- low-cristobalite SiO2(101) carrying 4.9 single (Q³) SiOH groups per 100 Å², reaction O-H* + SiH3(NiPr2) → O-SiH2(NiPr2)* + H2 (first ligand exchange), lateral cell size 1.63 nm²: RPBE//r2SCAN+rVV10 (remark: r2SCAN+rVV10 missed its lab check on barriers) energy barrier relative to the adsorbed reactants 1.62 eV, transition-state energy relative to the separated reactants 1.86 eV, transition-state energy relative to the adsorbed products 2.30 eV, effective barrier with desorption included (largest climb from any state to a later one along the reaction path) 1.86 eV
- β-Si3N4(0001) with a mixed termination of 6.0 OH nm⁻² and 6.0 NH nm⁻², etch step (*N)2(*NH)SiF + HF(g) → (*N)(*NH)SiF2 + *NH (HF breaking the Si-N back bond (to *N)), 1.50 nm² slab model: RPBE//r2SCAN+rVV10 (remark: r2SCAN+rVV10 missed its lab check on barriers; the saddle may be that of another motion; the surface is metastable, as it has a lower form) activation barrier relative to the adsorbed reactants 1.36 eV, transition-state energy relative to the separated reactants 1.15 eV, activation energy of the reverse reaction 0.22 eV
- otherwise H-covered Si(001)-2×1 with rebonded SB steps, reaction BH3(g) → BH2* + H* (dissociative adsorption) at two neighbouring rebonded atoms at a step's foot (bare Si and bare Si), 4.73 nm² cell: r2SCAN+rVV10 (remark: this method missed its lab check on barriers; no saddle was found) activation energy from the start of the reaction path 0.00 eV
- amorphous Al2O3 with 7.2 OH per nm², reaction O-H* + Mo(NtBu)2(NMe2)2 → O-Mo(NtBu)2(NMe2)* + HNMe2 (Mo(NtBu)2(NMe2)2 = bis(tert-butylimido)bis(dimethylamido)molybdenum) at a full inhibitor layer of (dimethylamino)trimethylsilane (bound by SiMe3(NMe2) + H* → SiC3H9* + C2H7N; 2.7 per nm²), 1.11 nm² cell: rev-vdW-DF2//r2SCAN+rVV10 (remark: not checked against measurements; crowded by its periodic images; one patch of a glass that a learned potential made; the slab has a lower form) activation energy from the adsorbed state 3.00 eV
- clean TiN(100) surface, reaction [C2H5O]* + Ru(tmm)(CO)3 → [C2H5O]Ru(tmm)(CO)2* + CO (Ru(tmm)(CO)3 = tricarbonyl(trimethylenemethane)ruthenium) at a full inhibitor layer of ethanol (bound by EtOH → C2H5O* + ½ H2; 6.7 per nm²), slab cell with a surface area of 1.78 nm²: r2SCAN+rVV10 (remark: not checked against measurements; from a constrained structure, not a true saddle; its electronic state is in doubt) activation energy from the adsorbed state 5.25 eV
- W(110) with 3.5 I per nm² on its terrace, etch step *WI3 + *I → WI4(g) (the W is an adatom, and takes I from the terrace), 1.13 nm² cell: rev-vdW-DF2//r2SCAN+rVV10 (remark: not checked against measurements; other bonds change too) barrier height 0.30 eV, ETS − E_products(ads) 0.04 eV
- otherwise H-covered Si(001)-2×1, reaction BH3(g) → BH2* + H* (dissociative adsorption; BH2 goes to the Ge atom and H to the Si atom) at the two atoms of one dimer (bare Si and bare Ge), 2.36 nm² cell: r2SCAN+rVV10 (remark: this method missed its lab check on barriers) activation barrier relative to the adsorbed state 0.07 eV, transition-state energy relative to the separated reactants -1.94 eV